First-principles data

* otherwise H-covered Si(001)-2×1 with rebonded SB steps, reaction AsH2C(CH3)3(g) → AsHC(CH3)3* + H* (dissociative adsorption) at two neighbouring rebonded atoms at a step's foot (bare Si and bare Si), 4.73 nm² cell: r²SCAN+rVV10 (remark: not checked against measurements) energy of adsorption before reaction, with negative values for bound states -1.27 eV, reaction energy ΔE, separated reactants → product -2.94 eV
* gas-phase reaction Hf(CH3O)3Cp + Si(NH2)4 → Hf(NHSi(NH2)3)(CH3O)3 + CpH, second reactant: a molecular model of an amino group; surface modeled: silicon nitride: transition-state theory with Eckart tunneling on r²SCAN-D4//ωB97X-D3(BJ) (remark: not checked against measurements; another of the model's groups binds in the highest saddle, which may lie too low) log10 k at 100 °C (high-pressure limit, k in cm³ molecule⁻¹ s⁻¹) -21.6, log10 k at 200 °C (high-pressure limit, k in cm³ molecule⁻¹ s⁻¹) -20.5, log10 k at 300 °C (high-pressure limit, k in cm³ molecule⁻¹ s⁻¹) -19.7, log10 k at 400 °C (high-pressure limit, k in cm³ molecule⁻¹ s⁻¹) -19.1
* Al on the Zr sublattice at the 180° domain boundary on (100) in polar orthorhombic ZrO2 (Pca2_1, No. 29), with the tetragonal pattern reversed and the polar layers in register, charge -1, defect at (0, 0, 0) of the non-polar parent's cell, one defect per 51 Å² of wall: r²SCAN+rVV10 (remark: not checked against measurements; uncorrected for its images' field, which can attract the wall) energy difference between the two domains (absolute value) 0.005 eV
* W in Im-3m, Li diffusing by the vacancy mechanism, substituting for W, as a complex with a vacant W site: RPBE on r²SCAN geometries (remark: not checked against measurements) activation energy for migration in three dimensions 1.65 eV, highest saddle-point energy for solute jumps, relative to the most stable solute–vacancy pair 0.52 eV, binding energy of the solute–vacancy pair (positive values mean binding) -0.01 eV
* BN in F-43m, interstitial H, charge 0, spin 1/2, about C3v symmetry, nucleus: H with 1 N at 1.05 Å and 1 B at 1.31 Å, part of the defect, 1.31 Å from the atom with the most spin: DD-PBE0 on HSE06 geometries A_iso(¹H) 16.2 MHz, T(¹H) (A∥ = A_iso + 2T) 55.4 MHz, Voronoi spin population of the atom 0.152 electrons
* dissociative ionization of gas-phase MoOFCl by electron impact to give MoOF⁺ + Cl + 2e⁻: B2GP-PLYP-D3(BJ)//ωB97X-D3(BJ) (remark: not checked against measurements) Eth (thermochemical, 0 K) 12.78 eV
* amorphous Al2O3 with 7.2 OH per nm², reaction OH* + MeSH → SMe* + H2O (MeSH = methanethiol), 1.11 nm² cell: HSE06-D3(BJ)//r²SCAN+rVV10 (remark: not checked against measurements; one patch of a glass that a learned potential made; the gaseous product is hardly bound there; the product isn't quite the equation's; the slab has a lower form) E(adsorbed products) − E(separated reactants) 0.07 eV
* gas-phase dissociative ionization e⁻ + Hf(MeCp)2(OMe) → Hf(MeCp)2⁺ + OCH3 + 2 e⁻: r²SCAN-D4//ωB97X-D3(BJ) (remark: not checked against measurements) Eth (thermochemical, 0 K) 10.13 eV